DFT results

Within r2SCAN+rVV10, a surface Zr atom (bonded to 6 O, and to O of the adsorbate; 1.6 Å below the adsorbate-free surface's top heavy atom) beside intact adsorbed CO2 on hydroxylated monoclinic ZrO2(-111), with 4.5 bridging OH per nm² (coverage 0.75 per nm²) (remark: a bond of the surface opens) is found to have a Zr-O bond length (min) of 2.02 angstrom, a Zr-O bond length (max) of 2.33 angstrom and an interatomic distance of the Zr-O bond (substrate to adsorbate) of 2.41 angstrom.